Computed values

CaB2Se4 (No. 66); DFT (PBEsol) (remark: without LO-TO splitting); ω_max(Γ): 717 cm^-1
RhNiSi4 (R-3m); DFT (r2SCAN); ρ_0 × λ (∥ c): 21.54 10⁻¹⁶ Ω m²
Sr3GeO5 (No. 215), under 15 GPa; DFT (r2SCAN); average volume per atom: 15 Å3/atom
VNi2Sn (Fm-3m), on the lattice of NbNi2Sn; DFT (r2SCAN); mean nearest-neighbor separation: 2.663 Å; average distance from the V site to its 8 nearest neighbors: 2.663 Å
TaPt2S3Te3 (Cm); rev-vdW-DF2; DOS within ~0.4 eV of E_F: 0.455 states/eV per atom
MgZn2Te3 (P3m1); DFT (PBEsol); wavenumber of the lowest-lying optical phonon at the Brillouin zone centre (negative if imaginary): 33.86 cm^-1; average lattice thermal conductivity at 300 K: 9.573 W/mK; κ_L perpendicular to c at 300 K: 10.26 W/mK; isotopically pure lattice thermal conductivity κ_pure at 300 K, averaged over x, y and z: 9.850 W/mK
ordered Cu2CdSi0.5Ge0.5S4 (No. 6); HISS; calculated band-gap energy: 2.6 eV
CaMnF6 (No. 148), -4.5% [0001] uniaxial strain; hybrid DFT (HSE06); total magnetic moment per atom: 0.4 μB per atom
AuCuF6 (R-3); hybrid DFT (HSE06); calculated band-gap energy: 0.4 eV
CaAg2SiSTe3 (Cm); BEEF-vdW; average electron effective mass: 0.17 m_e
LuMo2Si2 (I4/mmm); PET-OMat-S (machine-learned potential); E_f: -0.5 eV/atom
PbGe3 (No. 122); hybrid DFT (HSE06); bulk elastic modulus: 55 GPa
CoPt2NiSi2 (No. 160), (0001) in-plane biaxial strain of +1.5%, no out-of-plane cell relaxation; SevenNet-0 (machine-learned potential) (remark: doubtful: it relaxed to a cell whose proportions differ from the given one's by over 8%); wavenumber of the lowest-lying optical phonon at the Brillouin zone centre (negative if imaginary): 59.79 cm^-1
VNiAs (P-62m); TASK; calculated band-gap energy: 0.0 eV
Fe4ZnGa3Al4 (Imm2); hybrid DFT (HSE06); calculated band-gap energy: 0.0 eV
calcium hafnium oxide (No. 148); SOGGA11; calculated band-gap energy: 5.5 eV
ordered BaS0.25Se0.75 (No. 65), -2.4% equibiaxial strain in (100); DFT (PBEsol); wavenumber of the lowest-lying optical phonon at the Brillouin zone centre (negative if imaginary): 47.27 cm^-1; ε_∞ (isotropic average): 5.488; long-wavelength index of refraction (isotropic average): 2.343
Ba2ZnGe (No. 225); MS1; E_f: -0.4 eV/atom
TiPt2Se6 (P-3m1), at 6 GPa; rVV10; DOS within ~0.2 eV of E_F: 0.304 states/eV per atom
Y2SeH4 (R-3m); DFT (r2SCAN); reciprocal of the direction-averaged inverse hole effective mass: 0.149 m_e
Ge6SiC (P3m1); DFT (LDA) (remark: without LO-TO splitting); ω_max(Γ): 656 cm^-1
ScPt2Zn (I4/mmm), -2.25% uniaxial strain along [100], other dimensions held; r²SCAN+SOC; DOS within ~0.2 eV of E_F: 0.293 states/eV per atom; average v_F: 7.212 10⁵ m/s; strain energy E_s: 6.204 meV per atom; applied uniaxial stress (σ > 0 for tension): -5.675 GPa
alpha-stannous sulfide, -0.75% [010] uniaxial strain; DFT (r2SCAN); strain energy E_s: 0.211 meV per atom; applied uniaxial stress (σ > 0 for tension): -0.339 GPa
Pd9Al2Sn (No. 164); TM; average volume per atom: 15 Å3/atom